## cubic V2SiO4 (Fd-3m)
derived from the RPA on the spins' coupling (on r2SCAN+U's orbitals) results
energy gain of the best antiparallel spin arrangement over parallel alignment in the random phase approximation: 315 meV per magnetic atom